Computed values

Nb2PS (Pmm2)
functional: r2SCAN
first-step mass gain due to Al uptake: 2.2 %

WNiP (P-62m)
functional: r2SCAN
first-step mass gain due to Al uptake: 2.0 %

TaVC (P3m1)
functional: r2SCAN
first-step mass gain due to Al uptake: 5.5 %